DFT results

[DFT-r2SCAN] ordered ZrGe1.5Si0.5 (Pmma, #51): heat of formation = -0.62 eV per atom